Calculated properties

PtNbSi (Pnma) was studied in Eliashberg theory (on r2SCAN's linear response, with PBEsol's spin-orbit correction), where its γ (r2SCAN, with SOC correction if any) equals 6.27 mJ/(mol K²), its anisotropic Eliashberg T$_{c}$ (r2SCAN, with any spin-orbit correction) equals 4.5 K, its electron-phonon mass enhancement parameter λ equals 0.74, its T$_{c}$ from the isotropic Eliashberg equations using r2SCAN with any SOC correction applied equals 4.3 K, its relative spread of the superconducting gap over the Fermi surface (r2SCAN, with any SOC correction) equals 37 % and its London magnetic penetration depth of the defect-free crystal (r2SCAN plus any SOC correction) equals 104 nm. Within RPBE, CuGe$_{2}$As$_{3}$ (Cc) (compare: mixture) is found to have a V$_{RPBE}$ of 23.60 Å³/atom and a RPBE enthalpy of formation ΔH$_{f}$ at 0 K of -0.013 eV per atom. Cr$_{2}$MgSe$_{4}$ (Fd$\bar{3}$m) was studied in r2SCAN, where its V/N equals 22 Å³/atom. PtScSi$_{2}$ (Pnma) was studied in r2SCAN, where its bulk resistivity at room temperature equals 46 μΩ cm.